DFT results

formula & system & method & remark & difference of the As 3d binding energy from that of gaseous AsH3 (the solid's counted from the valence band maximum of GaAs, and the gas's from the vacuum level) [eV] \\
\hline
In0.5Ga0.5P grown pseudomorphically on GaAs(001) & mean line of the regular As atoms inside the GaAs in a stack & HSE06 ΔSCF & one small model of the interface; the alloy is an ordered stand-in & -8.40 \\